| Formula | Space group | Method | Resistivity × MFP, worst axis [×10⁻¹⁶ Ω m²] |
|---|---|---|---|
| Ca₄PdIn | C2/c, no. 15 | r²SCAN | 33.4 |
| SrIrPtAl₂ | P4/nmm, no. 129 | r²SCAN | 33.9 |
| SmOs₄B₄ | P4₂/n, no. 86 | r²SCAN | 20.7 |
| Sr₂Ni₃CuGe₂ | P3m1, no. 156 | r²SCAN | 259 |